{"formula": "MnFe2Co2Ni7", "sg": "Amm2", "case": "-3.6% biaxial strain in the (001) plane, other dimensions held", "xc": "PBEsol", "mean distance to the closest neighbouring atom [Å]": 2.359, "shortest bond length from Fe to its first coordination sphere [Å]": 2.363, "maximum first-shell Fe–neighbour separation r_max [Å]": 2.469}